Crystal & Symmetry & Case & Functional & Remark & ⁴⁷Ti anisotropic hyperfine coupling b (A∥ = a + 2b) [MHz] \\
\hline
hafnium zirconium oxide HfZrO4 & Pc & Y_Zr-Ti_Hf pair, polar orthorhombic phase, Hf and Zr in alternate (001) planes, charge 0, spin 1/2, about C1 symmetry, nucleus: Ti with 7 O at 1.93 to 2.29 Å, part of the defect, 2.03 Å from the atom with the most spin & DD-PBE0 on HSE06 geometries & transition-metal guests' couplings missed their lab check; a lower, rearranged state exists; the orbital term is left out, and may be large & -0.28 \\
4H-CSi & - & Ti_Si-Cl_C pair, 4H polytype, charge 0, spin 1/2, on the quasi-cubic site of C and the quasi-cubic site of Si, about Cs symmetry, nucleus: Ti with 4 C at 1.96 to 2.39 Å, 1 Cl at 2.41 Å and 1 Si at 2.64 Å, part of the defect and with the most spin & HSE & transition-metal guests' couplings missed their lab check; the ground state is unsure; the orbital term is left out, and may be large & 12.4 \\